1. L12 Ni3Pt (space group #221), paired Ni-on-Pt and Pt-on-Ni antisites, charge: 0: r2SCAN energy to exchange two nearby atoms 0.29 eV
2. B20 PtAl (space group #198), paired Al-on-Pt and Pt-on-Al antisites, charge: 0: r2SCAN energy to exchange two nearby atoms 3.29 eV
3. monoclinic La2Hf2O7 (space group #4), paired Hf-on-La and La-on-Hf antisites, charge: 0: r2SCAN energy to exchange two nearby atoms 2.34 eV
4. α-MnTe (space group #194), paired Mn-on-Te and Te-on-Mn antisites, charge: 0: r2SCAN+rVV10 energy to exchange two nearby atoms 6.65 eV
5. B11 TiAg (space group P4/nmm), Ag and Ti on each other's sites, charge: 0: r2SCAN energy to exchange two nearby atoms 1.67 eV
6. Nb3Se4 (space group P63/m), Nb and Se on each other's sites, charge: 0: r2SCAN (remark: ends as another defect, in which an exchanged atom lies far from the site that it was given) energy to exchange two nearby atoms 6.74 eV
7. BeZnGe2As4 (space group I-4), Be and Zn on each other's sites, charge: 0: r2SCAN energy to exchange two nearby atoms 0.01 eV
8. orthorhombic Mg3MoN4 (space group #31), paired Mg-on-Mo and Mo-on-Mg antisites, charge: 0: r2SCAN energy to exchange two nearby atoms 3.93 eV